| Compound | Space group | Method | Remark | Na$_{2}$Se–Na$_{2}$S mixing energy (Fm-3m endmembers as reference) [meV atom⁻¹] |
|---|---|---|---|---|
| Na$_{4}$SeS | P4/mmm, No. 123 | LC-ωPBE | doubtful: it includes the strain energy of another functional's geometry | 4.604 |
| Na$_{8}$SeS$_{3}$ | Pm-3m, No. 221 | LC-ωPBE | doubtful: it includes the strain energy of another functional's geometry | 3.769 |